Computed values

compound, symmetry, case, theory, result
Sr8NiFe6RhO24, P4/mmm, -, DFT-r2SCAN, incompressibility 158 GPa
Cu(HSO4)2 (copper(II) bisulfate), P21/c, -, r²SCAN+U+rVV10, incompressibility 37 GPa
Cs4Li4Cu2Ga2Se5S3(10-1), C2, -, DFT-r2SCAN, γ_surf 0.41 J m⁻²
HgCd(OH)2F2, P21, -, HSE06+D3, calculated band gap 2.69 eV
Zn3B7As2N7, P3, -, DFT-r2SCAN, volumetric mass density 2.34 g/cm3; energy relative to competing phases 93 meV/atom; crystal binding energy relative to isolated atoms 5.56 eV/atom
Ti4GaC2Bi2, P63/mmc, -, DFT-r2SCAN, volumetric mass density 7.52 g/cm3; energy relative to competing phases 22 meV/atom; crystal binding energy relative to isolated atoms 5.25 eV/atom; DOS at the Fermi level 0.44 per eV per atom
Li22Be10O21, C2, -, DFT-r2SCAN, volumetric mass density 2.32 g/cm3; energy relative to competing phases 28 meV/atom; crystal binding energy relative to isolated atoms 4.84 eV/atom
AgBiF4, I41/amd, -, DFT-r2SCAN, volumetric mass density 7.18 g/cm3; energy relative to competing phases 16 meV/atom; crystal binding energy relative to isolated atoms 3.54 eV/atom
orthorhombic LaInO3, Pnma, -, G₀W₀@r²SCAN (with r²SCAN's spin-orbit coupling added), calculated Eg^dir (G0W0+SOC) 4.69 eV; calculated energy difference between the lowest direct and fundamental quasiparticle gaps (G₀W₀ including spin–orbit coupling) 0.00 eV
Ba2PdSn, P21/m, -, DFT-r2SCAN, volumetric mass density 5.74 g/cm3; crystal binding energy relative to isolated atoms 3.59 eV/atom; DOS at the Fermi level 0.146 per eV per atom
VSi2O6, P-1, -, r²SCAN+U, V/N 11.3 Å^3/atom
Nd15Al16O48, R32, -, DFT-r2SCAN, V/N 10.7 Å^3/atom
trirutile magnesium antimonate(101), -, -, r²SCAN+rVV10, γ_surf 1.82 J m⁻²
Ca2BeN2, I4/mmm, -, DFT-HSE06, calculated Eg^dir 2.08 eV
Ca2ScO3, I4/mmm, -, DFT-r2SCAN, G 92 GPa; E 225 GPa
Zn2Al2S5, P21, -, DFT-r2SCAN, E_f -1.14 eV/atom
AlTe, P63/mmc, (0001) surface, r²SCAN+rVV10, γ_surf 0.12 J m⁻²
Heusler Pd2MnSb(111), Fm-3m, -, DFT-r2SCAN, γ_surf 1.06 J m⁻²
LaGdSiO5, P21/c, -, PBEsol ΔSCF, ΔE_Stokes(Ce³⁺) 0.54 eV
AlSiCN, Pmn21, -, DFT-r2SCAN, E_f -0.91 eV/atom
Zn4Fe2O7, P2/m, -, r²SCAN+U, weighted surface energy of the Wulff shape 0.44 J m⁻²; largest {hkl} Wulff area fraction 38 %; ECS flatness 1.47; elongation of the equilibrium crystal shape 1.94; sphericity of the equilibrium crystal shape 0.80; energy of formation of a 5 nm nanocrystal -1.500 eV/atom
KSc2Os, P4/nmm, -, DFT-r2SCAN, magnetic moment 0.00 μB/atom
V5B12, P6/mmm, -, DFT-PBEsol, E_f -0.67 eV/atom
CoNi4Cu11, P4/mmm, -, DFT-r2SCAN, G 67 GPa; E 179 GPa